- rhombohedral Li4Ge4AsP3 (space group R3m): DFT-HSE06 E_form -0.34 eV atom⁻¹
- pyrite-type SiN2, +2% uniaxial strain parallel to [111]: DFT-HSE06 calculated band gap 6.37 eV